Computed values

Task: estimate the r2SCAN meta-GGA result for YInV2O8 (space group I-4) (remark: doubtful).
Answer: effective mass of electrons 2.30 m_0

Q: What does optB88-vdW give for Hf4N4AtBr3 (space group Fmm2)?
A: The effective mass of electrons is 0.48 m_0.

Task: estimate the MS0 result for ordered Sn0.25Ge0.125Si0.625 (space group Cmm2).
Answer: effective mass of electrons 0.29 m_0

Q: What does r2SCAN meta-GGA give for AlSnO3 (space group P-31m)?
A: The effective mass of electrons is 0.35 m_0.

Task: estimate the r2SCAN meta-GGA result for MgLi2SnSSe3 (space group Cm).
Answer: effective mass of electrons 0.29 m_0

Task: estimate the r2SCAN meta-GGA result for Zn2AsBr (space group P-4m2).
Answer: effective mass of electrons 0.14 m_0

Q: What does r2SCAN meta-GGA give for AcAgOTe (space group P4/nmm)?
A: The effective mass of electrons is 0.21 m_0.

Task: estimate the HSE06 hybrid DFT result for Cu2HgIn2SeS4 (space group Cm).
Answer: effective mass of electrons 0.11 m_0

Q: What does r2SCAN meta-GGA give for ordered CdGeP1.5As0.5 (space group C2)?
A: The effective mass of electrons is 0.08 m_0.

Task: estimate the r2SCAN+SOC result for TlMgGaCl6 (space group P312).
Answer: effective mass of electrons 1.04 m_0

Task: estimate the DFT-LDA result for CaZn2As2 (space group P-3m1) (-3% (0001) biaxial strain) (remark: doubtful).
Answer: effective mass of electrons 0.30 m_0

Task: estimate the DFT (PBEsol) result for Cs2SbO3F (space group I4mm) (remark: doubtful).
Answer: effective mass of electrons 0.46 m_0

Q: What does DFT (PBEsol) give for KAgB2O4 (space group Cm)?
A: The effective mass of electrons is 0.78 m_0.

Q: What does SCAN+rVV10 give for ScGaAu2O6 (space group P2/m) (remark: doubtful)?
A: The effective mass of electrons is 4.21 m_0.

Task: estimate the HSE06 hybrid DFT result for Cs3Cu3As2 (space group R-3m) (remark: doubtful).
Answer: effective mass of electrons 0.37 m_0

Task: estimate the HLE17 result for B3PAsSb (space group Cm).
Answer: effective mass of electrons 0.33 m_0

Q: What does r2SCAN meta-GGA give for Mg3Te2Se (space group Immm) (remark: doubtful)?
A: The effective mass of electrons is 0.25 m_0.

Q: What does r2SCAN meta-GGA give for Au2CaGeSe2Te2 (space group C2) (remark: doubtful)?
A: The effective mass of electrons is 0.66 m_0.

Q: What does r2SCAN meta-GGA give for Y4N2O3 (space group C2/m)?
A: The effective mass of electrons is 0.87 m_0.

Q: What does r2SCAN meta-GGA give for SrTe3 (space group P4/mbm) (remark: doubtful: the cell's symmetry or starting geometry may have kept it from a lower structure)?
A: The effective mass of electrons is 0.20 m_0.

Task: estimate the DFT-LDA result for Na2YScSe2S2 (space group P2/m) (remark: doubtful).
Answer: effective mass of electrons 0.54 m_0

Task: estimate the TASK result for Au3TaSe2Te2 (space group Cmm2).
Answer: effective mass of electrons 0.27 m_0

Q: What does SCAN+rVV10 give for LiCdP (space group R-3m) (remark: doubtful)?
A: The effective mass of electrons is 0.14 m_0.

Q: What does rMS-RPBEl give for Zn2PtO4 (space group Cmmm)?
A: The effective mass of electrons is 0.28 m_0.